DFT results

ordered Cd0.5Hg0.5Te (P3m1, No. 156), (11-20)-oriented surface, 9.2 Å thin film
functional: r2SCAN
ionization potential (IP): 5.46 eV

SnPb2S3 (tin lead sulfide) (I4/mmm, No. 139), (110)-oriented surface, 8.9 Å thin film
functional: PBE
ionization potential (IP): 4.26 eV

ordered AlAs0.5Sb0.5 (R3m, No. 160), (11-20)-oriented surface, 8.4 Å thin film
functional: PBE
ionization potential (IP): 5.06 eV

boron nitride (P-6m2, No. 187), 2D sheet, 4L
functional: LDA
remark: doubtful
ionization potential (IP): 6.22 eV

SnSSe (C2/m, No. 12), 2D sheet, 1-layer
functional: LDA
ionization potential (IP): 6.30 eV

ScP (P63/mmc), (11-20) surface, 7.4 Å film
functional: r2SCAN
ionization potential (IP): 4.23 eV

WSSe (P-3m1), sheet, 1 layer
functional: PBE+D3(BJ)
remark: doubtful
ionization potential (IP): 5.03 eV

ordered Ga0.5Al0.5Sb (R3m, No. 160), (11-20)-oriented surface, 11.0 Å thin film
functional: r2SCAN
ionization potential (IP): 4.90 eV

BiSbTe3 (R-3m, No. 166), 2D sheet, 2L
functional: LDA
ionization potential (IP): 5.09 eV

SnSi5C6 (P31m), (10-10) surface, 9.5 Å film
functional: LDA
ionization potential (IP): 5.88 eV

HfSnS4 (hafnium tin sulfide) (Imma, No. 74), (110)-oriented surface, 7.7 Å thin film
functional: optB88-vdW
ionization potential (IP): 6.38 eV

Ga2AlSb3 (C2221), (110) surface, 17.4 Å film
functional: HSE06@PBE
ionization potential (IP): 4.83 eV

ordered Sc0.6Al0.4N (C2/m, No. 12), (100)-oriented surface, 13.2 Å thin film
functional: PBEsol
ionization potential (IP): 4.05 eV

Cd3ZnS2Se2 (Cm), (010) surface, 10.4 Å film
functional: LDA
ionization potential (IP): 5.89 eV

trigonal GST124, 2D sheet, 2L
functional: rev-vdW-DF2
ionization potential (IP): 4.74 eV

InBP2 (R3m, No. 160), (11-20)-oriented surface, 5.4 Å thin film
functional: r²SCAN+SOC
ionization potential (IP): 4.30 eV

ordered InTe0.5Se0.5 (R3m, No. 160), 2D sheet, 2L
functional: HSE06
remark: doubtful
ionization potential (IP): 5.92 eV

shcherbinaite (vanadium pentoxide), (010)-oriented surface, 11.5 Å thin film
functional: PBEsol
ionization potential (IP): 6.68 eV

Ge2NBr (Pmn21), sheet, 2 layers
functional: optB88-vdW
ionization potential (IP): 5.66 eV

ordered Ga0.2Al0.8P0.2Sb0.8 (R3m, No. 160), (11-20)-oriented surface, 8.5 Å thin film
functional: PBEsol
ionization potential (IP): 4.93 eV

germanium telluride (Ibam, No. 72), 2D sheet, 1-layer
functional: LDA
ionization potential (IP): 4.91 eV

double perovskite MgLa2TiO6, (010)-oriented surface, 8.4 Å thin film
functional: PBEsol
ionization potential (IP): 5.89 eV

SrAlGeH (P3m1), (11-20) surface, 4.2 Å film
functional: PBEsol
ionization potential (IP): 3.74 eV

In3PAsSb (P3m1), (11-20) surface, 6.6 Å film
functional: HSEsol
ionization potential (IP): 5.37 eV